Calculated properties

At the r2SCAN+rVV10 level, a single P adatom on the Rh(100) surface (remark: the program warned about an electronic state) shows a shortest interatomic distance to Rh at the top of the lowest hopping barrier of 2.16 Å, a height above the topmost atom of the clean surface at the saddle point of the lowest-barrier hop of 1.73 Å, a Bader charge at the transition state of the lowest-barrier hop of 0.17 e and a magnitude of the Hirshfeld atomic spin population N↑ − N↓ of the adatom at the easiest hop's saddle point of 0.00 μ_B.